Calculated properties

- OH-terminated amorphous HfO₂ (6.7 OH nm⁻²), reaction O-H* + ZnEt2 → O-ZnEt* + C2H6 (ZnEt2 = diethylzinc) at a full inhibitor layer of aniline (bound by aniline + OH* → C6H6N* + H2O; 4.2 per nm²), 1.19 nm² surface unit cell, gas-phase pressure of 10 Pa: transition-state theory on ωB97M-V//r²SCAN+rVV10 (remark: not checked against measurements; one patch of a glass that a learned potential made; with estimated vibrations) Arrhenius activation energy referenced to the adsorbed state at 250 °C 1.36 eV, lg(k/s⁻¹) for the reaction starting from the adsorbed state, 250 °C -2.0, log10 of the back-reaction rate constant in s⁻¹ at 250 °C -7.3, base-10 logarithm of the reactive sticking coefficient, 250 °C -13.6